First-principles data

When InAl3O6 (R3) is calculated with SCAN, the ΔE_f is -2.92 eV/atom. We ran r2SCAN on MnPt5 (Cmmm) and found that its ΔE_f is -0.36 eV/atom. We ran r2SCAN+rVV10 on tetragonal AgInS2 and found that its ΔE_f is -0.55 eV/atom. When LiIn2AlSb2Te2 (P-4m2) is calculated with r2SCAN+rVV10, the ΔE_f is -0.47 eV/atom. We ran r2SCAN on W9Tc11Zn3Si37 (#99) and found that its ΔE_f is -0.38 eV/atom. We ran LDA on ScMnCu4 (#216) and found that its ΔE_f is 0.00 eV/atom. We ran HSEsol on RhTaO4 (#13) and found that its ΔE_f is -2.16 eV/atom. When AgV2O6 (#60) is calculated with r2SCAN+U, the ΔE_f is -1.81 eV/atom. We ran r2SCAN on Ta3Al2C (#213) and found that its ΔE_f is -0.53 eV/atom. We ran r2SCAN on Ir2MnSi (I4/mmm) and found that its ΔE_f is -0.54 eV/atom. When HgBe3Te4 (#186) is calculated with r2SCAN, the ΔE_f is -0.35 eV/atom. We ran PBEsol on Sc9Sb3N8 (#164) and found that its ΔE_f is -1.73 eV/atom.